Calculated properties

K₂MgS₂ (Ibam) by r²SCAN+rVV10 → NN Mg–S separation 2.45 Å, NN K–S separation 3.13 Å
ThPo₂I₂ (C2/m) by r²SCAN+rVV10 → smallest polonium–polonium separation d_min 2.92 Å, NN Th–I separation 3.16 Å
NiAl (R-3) by r²SCAN → NN Ni–Al separation 2.42 Å
La₆FeNiIn₂ (I4mm) by r²SCAN → NN La–Fe separation 2.33 Å, NN La–Ni separation 2.69 Å, NN La–In separation 3.75 Å
PtPb₂ (I4/mcm) by r²SCAN → smallest platinum–platinum separation d_min 2.90 Å, NN Pt–Pb separation 3.01 Å
Tl4PaS4 (C2/m) by r²SCAN+rVV10 → NN Pa–S separation 2.71 Å, NN Tl–S separation 2.90 Å
Ba₃Pt₄In₄ (Immm) by r²SCAN → NN Pt–In separation 2.79 Å, NN Ba–Pt separation 3.15 Å
La₂Au₅Zn₃ (Ibam) by r²SCAN → NN Au–Zn separation 2.54 Å, NN La–Au separation 3.11 Å